Simulation summary

reaction MoCp(CO)* → Mo(Cp)* + CO* on Mo(111)
functional: RPBE//rev-vdW-DF2
remark: this method puts whole depositions too far uphill
reaction energy (each species adsorbed separately): -0.84 eV

CH3C(C)C(C)CH3(ads) → CH3C(C)C(C)CH2(ads) + H(ads) on the Ru(10-11) surface
functional: rev-vdW-DF2
remark: not checked against measurements
reaction energy (each species adsorbed separately): 0.09 eV